Calculations on the reaction Hf(NMe2)4 → Hf(NMe2)3* + NMe2* (Hf(NMe2)4 = tetrakis(dimethylamido)hafnium) at a full inhibitor layer of 1-octanethiol (bound by OctSH → C8H17S* + ½ H2; 5.7 per nm²) on clean Ru(0001) (1.57 nm² cell, gas at 10 Pa) with transition-state theory on optB88-vdW//r²SCAN+rVV10 (remark: not checked against measurements; from a constrained structure, not a true saddle; the final products' energy is unknown; with estimated vibrations) yield a log10 of the net turnover frequency in s⁻¹ at 150 °C, neglecting competing reactions of -123.3, a log10 of the net turnover frequency in s⁻¹ at 250 °C, neglecting competing reactions of -101.1 and a log10 of the net turnover frequency in s⁻¹ at 350 °C, neglecting competing reactions of -85.9.

Calculations on the reaction C6H6N* + H2 → aniline + H* at a full inhibitor layer of aniline (bound by aniline + OH* → C6H6N* + H2O; 3.8 per nm²) on disordered RuO2 layer on Ru(0001), with 3.8 OH per nm² (a model of ruthenium's native oxide) (1.57 nm² cell) with r²SCAN+rVV10 (remark: its electronic state is in doubt; one patch of a glass that a learned potential made) yield a H–N separation at the saddle point for the bond that forms of 1.69 angstrom, a transition-state distance of the cleaved H-H bond of 0.85 angstrom, a d_TS(N–Ru) of the bond cleaved in the reaction of 2.00 angstrom, a lower limit of the transition-state imaginary frequency of 513 cm-1 and a zero-point vibrational energy (ZPVE) correction to the transition-state energy vs separated reactants of 0.15 eV.

With r²SCAN+rVV10, we obtain for the reaction HfCl4 → HfCl3* + Cl* at a full inhibitor layer of (dimethylamino)trimethylsilane (bound by SiMe3(NMe2) → SiC5H14N* + ½ H2; 1.9 per nm²) on clean Cu(110) (1.08 nm² cell) (remark: not checked against measurements; from a constrained structure, not a true saddle; the inhibitors move aside, over an unknown barrier) an E_TS relative to the separated reactants of -0.53 eV, a reaction barrier from the adsorbed state of 0.66 eV and a change in transition-state energy due to the inhibitor (inhibited − uninhibited, most favorable site on each) of 1.40 eV.

With r²SCAN+rVV10, we obtain for the reaction AlCl3 → AlCl2* + Cl* at a full inhibitor layer of aniline (bound by aniline → C6H6N* + ½ H2; 2.6 per nm²) on clean Mo(110) (1.54 nm² cell) (remark: not checked against measurements; the inhibitors move aside, over an unknown barrier) an E_TS relative to the separated reactants of 0.32 eV, a reaction barrier from the adsorbed state of 2.21 eV, a change in transition-state energy due to the inhibitor (inhibited − uninhibited, most favorable site on each) of 3.01 eV and a reaction energy from the separated reactants to the adsorbed products of -0.26 eV.

Calculations on an inhibitor layer of acetone (bound by acetone → C3H5O* + ½ H2) on bare TiN(100) slab (1.78 nm² cell) with r²SCAN+rVV10 (remark: this method missed its lab check on layers' densities and losses) yield an incremental reaction energy per molecule from 0 to 0.6 molecules per nm² of -1.38 eV.

Calculations on the reaction O-H* + Cu(dmap)2 → O-Cu(dmap)* + Hdmap (Cu(dmap)2 = bis(1-dimethylamino-2-propoxo)copper) at a full inhibitor layer of (dimethylamino)trimethylsilane (bound by SiMe3(NMe2) + H* → SiC3H9* + C2H7N; 2.8 per nm²) on amorphous SiO2 with 4.1 OH per nm² (1.45 nm² cell) with optB88-vdW//r²SCAN+rVV10 (remark: not checked against measurements; crowded by its periodic images; one patch of a glass that a learned potential made; the slab has a lower form) yield a reaction barrier from the adsorbed state of 1.86 eV.

With transition-state theory on r²SCAN+rVV10, we obtain for the reaction Ru(cymene)(chd·H)* + H2 → Ru(chd·H)(H2)* + cymene (with the co-reactant's H-H bond parted) on non-crystalline HfO2 (OH coverage 6.7 nm⁻²) carrying the adduct of O-H* + Ru(cymene)(chd) → O-Ru(cymene)(chd·H)* (1.19 nm² cell, gas at 10 Pa) (remark: not checked against measurements; a lower path may exist; a structure isn't fully relaxed; crowded by its periodic images; one patch of a glass that a learned potential made; the saddle may be that of another motion; with estimated vibrations) a log10 of the net turnover frequency in s⁻¹ at 150 °C, neglecting competing reactions of -11.4, a log10 of the net turnover frequency in s⁻¹ at 250 °C, neglecting competing reactions of -8.4, a log10 of the net turnover frequency in s⁻¹ at 350 °C, neglecting competing reactions of -6.4 and a log10 of the net turnover frequency in s⁻¹ at 450 °C, neglecting competing reactions of -5.0.

With r²SCAN+rVV10, we obtain for the reaction MoCl5 → MoCl4(Cl)* + Cl* (in which the surface's Si-Cl bond parts, with what it took from the surface in brackets) on β-Si3N4(0001) surface with 6.0 Cl atoms and 6.0 NH groups per nm² (1.50 nm² cell) (remark: not checked against measurements) a reaction energy from the separated reactants to the adsorbed products of -0.35 eV.

Calculations on the reaction Ru(tmm)(CO)3 → Ru(tmm)(CO)2* + CO* (with further changes of bonds; Ru(tmm)(CO)3 = tricarbonyl(trimethylenemethane)ruthenium) on adsorbate-free (111) surface of CoSi2 whose outermost trilayer is Si-Co-Si (1.10 nm² cell) with r²SCAN+rVV10 yield a d_TS(Ru–C) of the bond cleaved in the reaction of 2.30 angstrom, a lower limit of the transition-state imaginary frequency of 149 cm-1 and a zero-point vibrational energy (ZPVE) correction to the transition-state energy vs separated reactants of 0.02 eV.

Calculations on MoO2Cl2 adsorbed on a full inhibitor layer of trimethoxy(phenyl)silane (bound by SiPh(OMe)3 + H* → SiC8H11O2* + CH4O; 1.8 per nm²) on non-crystalline Al2O3 with 7.2 surface OH groups per square nanometer (1.11 nm² cell, gas at 10 Pa) with transition-state theory on HSE06-D3(BJ)//r²SCAN+rVV10 (remark: not checked against measurements; one patch of a glass that a learned potential made; the slab has a lower form; with estimated vibrations) yield a common logarithm of the fraction of sites occupied by the intact molecule at equilibrium at 400 °C, disregarding reactions of -7.7.

Calculations on the reaction [C5H7O2]* + HfCl4 → Cl* + [C5H7O2]HfCl3* at a full inhibitor layer of acetylacetone (enol) (bound by Hacac + OH* → C5H7O2* + H2O; 2.8 per nm²), less one molecule per cell, on Cu2O(100) with 5.6 bridging OH/nm² (model of native copper oxide) (1.43 nm² cell) with r²SCAN+rVV10 (remark: not checked against measurements; in the adsorbed product the ligand only bridges to the surface) yield a reaction energy from the separated reactants to the adsorbed products of -1.73 eV.

With optB88-vdW//r²SCAN+rVV10, we obtain for the reaction Hf(MeCp)2Me(OMe) → C14H19HfO* + H* (by C-H scission; Hf(MeCp)2Me(OMe) = methoxo(methyl)bis(methylcyclopentadienyl)hafnium) at a full inhibitor layer of butanethiol (bound by BuSH → C4H9S* + ½ H2; 6.1 per nm²) on clean W(110) (1.48 nm² cell) (remark: not checked against measurements; from a constrained structure, not a true saddle) an E_TS relative to the separated reactants of 7.26 eV, a reaction barrier from the adsorbed state of 8.02 eV and a change in transition-state energy due to the inhibitor (inhibited − uninhibited, most favorable site on each) of 9.49 eV.

Calculations on H2O adsorbed on a full inhibitor layer of acetylacetone (enol) (bound by Hacac → C5H7O2* + ½ H2; 2.4 per nm²) on bare Pt(111) (1.67 nm² cell) with r²SCAN+rVV10 yield a minimum H(molecule)–O(surface) distance of 2.08 angstrom and a q_Bader of the adsorbed molecule of -0.03 e.

Calculations on the reaction C4H9S* + H2O → BuSH + OH* at a full inhibitor layer of butanethiol (bound by BuSH + OH* → C4H9S* + H2O; 5.7 per nm²) on wurtzite-type CoO(0001) surface with a bridging OH coverage of 5.7 nm⁻² (model of the native oxide of Co) (1.40 nm² cell, gas at 10 Pa) with transition-state theory on r²SCAN+rVV10 (remark: this method missed its lab check on layers' densities and losses; may be too slow, as its settled product isn't used) yield a log10 of the back-reaction rate constant in s⁻¹ at 250 °C of 11.7, an E_a,des of the gaseous product at 250 °C (Arrhenius) of 1.34 eV, a base-10 logarithm of the Arrhenius A factor for release of the gaseous product from the surface, in s⁻¹, at 250 °C of 18.8, a log10(k_des/s⁻¹) of the gaseous product at 250 °C of 5.9 and a decadic logarithm of the reaction probability per incident molecule at 250 °C of -10.4.

With ωB97M-V//r²SCAN+rVV10, we obtain for the reaction Ru(chd)(CO)2* + H2 → Ru(chd)(CO)(H2)* + CO on amorphous Ta2O5 with 4.7 OH per nm², carrying the product of Ru(chd)(CO)3 → Ru(chd)(CO)2* + CO (1.27 nm² cell) (remark: not checked against measurements; one patch of a glass that a learned potential made; the ligand could probably leave far faster unaided; the precursor's own reaction is doubtful; the slab has a lower form) a reaction barrier from the adsorbed state of 1.48 eV and an E_TS relative to the separated reactants of 1.37 eV.

With transition-state theory on r²SCAN+rVV10, we obtain for the reaction O-H* + Hf(NMe2)4 → O-Hf(NMe2)3* + HNMe2 (Hf(NMe2)4 = tetrakis(dimethylamido)hafnium) at a full inhibitor layer of aniline (bound by aniline + OH* → C6H6N* + H2O; 3.3 per nm²) on hexagonal La2O3(0001) surface with a hydroxyl density of 10.0 OH/nm² (1.20 nm² cell, gas at 10 Pa) (remark: not checked against measurements; a higher saddle may lie on the way; an unconfirmed saddle; the slab has a lower form; the surface has many forms, and lower ones may exist; with estimated vibrations) a log10 of the pre-exponential factor for the reaction from the adsorbed state in s⁻¹ at 250 °C of 7.2 and a log10 of the forward rate constant from the adsorbed state (s⁻¹) at 250 °C of -12.3.

Calculations on the reaction C5H13O2Si* + H2O → C5H14O2Si + OH* at a full inhibitor layer of trimethoxy(propyl)silane (bound by Si(nPr)(OMe)3 → SiC5H13O2* + CH3O*; 1.3 per nm²) on bare C54-phase TiSi2(001) (1.57 nm² cell, gas at 10 Pa) with transition-state theory on r²SCAN+rVV10 (remark: this method missed its lab check on layers' densities and losses; the slab has a lower form) yield an Arrhenius activation energy for reaction from the adsorbed state (250 °C) of 0.61 eV, a log10 of the pre-exponential factor for the reaction from the adsorbed state in s⁻¹ at 250 °C of 12.3, a log10 of the forward rate constant from the adsorbed state (s⁻¹) at 250 °C of 6.4, a log10 of the back-reaction rate constant in s⁻¹ at 250 °C of 5.6, an E_a,des of the gaseous product at 250 °C (Arrhenius) of 1.40 eV and a base-10 logarithm of the Arrhenius A factor for release of the gaseous product from the surface, in s⁻¹, at 250 °C of 20.7.

With transition-state theory on r²SCAN+rVV10, we obtain for the reaction Hf(NMe2)4 → C8H23HfN4* + H* (by C-H scission, on the surface's metal atoms; Hf(NMe2)4 = tetrakis(dimethylamido)hafnium) at a full inhibitor layer of bis(dimethylamino)dimethylsilane (bound by SiMe2(NMe2)2 → SiC4H12N* + C2H6N*; 1.3 per nm²), less one molecule per cell, on clean distorted cubic-phase TaN(100) (1.54 nm² cell, gas at 10 Pa) (remark: not checked against measurements; its electronic state is in doubt; the ideal slab's distortion is peculiar to this cell; with estimated vibrations) a log10 of the net turnover frequency in s⁻¹ at 150 °C, neglecting competing reactions of 4.1, a log10 of the net turnover frequency in s⁻¹ at 250 °C, neglecting competing reactions of 4.1 and a log10 of the net turnover frequency in s⁻¹ at 350 °C, neglecting competing reactions of 4.0.

Calculations on the reaction Cl* + MoOCl4 → MoOCl5* (bound by one of its O in the place of that Cl) on Si(100)-(2×1) with Cl-Si-Si-Cl surface dimers (one Cl per dimer atom) (1.18 nm² cell) with r²SCAN+rVV10 yield a newly formed Mo-Cl bond length in the product of 2.29 angstrom and a newly formed O-Si bond length in the product of 1.65 angstrom.

With transition-state theory on rev-vdW-DF2//r²SCAN+rVV10, we obtain for H2 adsorbed on a full inhibitor layer of 3-hexyne (bound by hexyne + H* → C6H11*; 2.7 per nm²) on amorphous MoO3 with an OH density of 4.1 nm⁻², as a model of native Mo oxide (1.46 nm² cell, gas at 10 Pa) (remark: r2SCAN+rVV10 missed its lab check on layers' densities and losses; one patch of a glass that a learned potential made) a common logarithm of the fraction of sites occupied by the intact molecule at equilibrium at 250 °C, disregarding reactions of -8.6.

Calculations on dimethylbis(methylcyclopentadienyl)hafnium adsorbed on clean Co(0001) (1.47 nm² cell) with r²SCAN+rVV10 yield an E_ads of the molecule (negative = bound) of -1.55 eV.

Calculations on Mo(CO)6 adsorbed on W-terminated WC(0001), bare (0.88 nm² cell) with RPBE//r²SCAN+rVV10 (remark: not checked against measurements) yield an E_ads of the molecule (negative = bound) of -1.72 eV.

With transition-state theory on HSE06-D3(BJ)//r²SCAN+rVV10, we obtain for the reaction Ru(PhEt)* + H2 → Ru(H2)* + PhEt on amorphous WO3 with 4.1 OH per nm² (a model of tungsten's native oxide), carrying the product of Ru(PhEt)(Et-chd) → Ru(PhEt)* + Et-chd (1.46 nm² cell, gas at 10 Pa) (remark: not checked against measurements; a lower path may exist; a spin crossing wasn't calculated; its electronic state is in doubt; one patch of a glass that a learned potential made; the precursor's own reaction is doubtful; the products lie above the transition state; the saddle covers only an earlier part of the step) an Arrhenius activation energy for reaction from the adsorbed state (250 °C) of 0.82 eV, a log10 of the forward rate constant from the adsorbed state (s⁻¹) at 250 °C of 4.6 and a decadic logarithm of the reaction probability per incident molecule at 250 °C of -18.5.

Calculations on H2 adsorbed on a full inhibitor layer of ethanol (bound by EtOH + OH* → C2H5O* + H2O; 4.5 per nm²) on hydroxylated m-ZrO2(-111) surface (4.5 bridging OH/nm²) (1.33 nm² cell, gas at 10 Pa) with transition-state theory on r²SCAN+rVV10 (remark: this method missed its lab check on layers' densities and losses) yield a common logarithm of the fraction of sites occupied by the intact molecule at equilibrium at 250 °C, disregarding reactions of -8.1.